DFT results

| Formula | Space group | Case | Theory | Result |
|---|---|---|---|---|
| orthorhombic As6Ba5Ca | Amm2 | - | DFT-PBEsol | alloy formation enthalpy from the P-62m parent compounds CaAs and BaAs 11.98 meV per atom |
| monoclinic KS4SiY | P21 | - | DFT-HSE06 | unit-cell parameter a 6.408 Å; b-axis length 6.613 Å; cell length c 8.670 Å; volumetric mass density 2.689 g/cc; ⟨dNN⟩ 2.366 Å; lattice angle β of the conventional cell 107.2 degrees |
| tetragonal Co3TaTi2 | P4/mmm | (101) surface, 5.5 Å film | EAM (force field) | surface energy per unit area 1.99 J/m² |
| LaNb2Al4 | I4/mmm | - | PBEsol+DMFT | largest screened d-shell local moment in the paramagnetic phase 0.144 μ_B; maximum instantaneous local moment of a d shell 1.766 μ_B; ratio of the quasiparticle effective mass to the band mass 1.071 |